DFT results

At the GFN1-xTB (tight binding) level, Co2NiSi6 [P-3m1] (-0.5% biaxial strain parallel to (0001)) shows a strain energy of 0.519 meV/atom and a direction-averaged in-plane stress σ_ip (positive for tension) of -1.232 GPa.
At the PET-OMAD-S+D3(BJ) (machine-learned potential) level, scandium orthoaluminate [R32] (+1% biaxial strain parallel to (0001)) shows a strain energy of 2.494 meV/atom and a direction-averaged in-plane stress σ_ip (positive for tension) of 4.229 GPa.